{"formula": "Fr3HCl2", "sg": "P-3m1", "xc": "r2SCAN meta-GGA", "mean electron mass [electron masses]": 0.44}
{"formula": "ScAgSe2", "sg": "No. 166", "xc": "LAK", "mean electron mass [electron masses]": 1.07}
{"formula": "KGaSiS4", "sg": "No. 82", "xc": "GGA-PBEsol", "remark": "doubtful", "mean electron mass [electron masses]": 1.37}
{"formula": "Cu2BiSbS2Cl4", "sg": "Amm2", "xc": "GGA-PBEsol", "mean electron mass [electron masses]": 0.40}